Calculated properties

Crystal; Symmetry; Case; Method; Calculated band-gap energy [eV]
MgHgGe2P4; No. 82; -1.2% strain applied along the [001] axis; WC; 1.07
Pd4In3Sn2; C2/m; -; HSE06; 0.00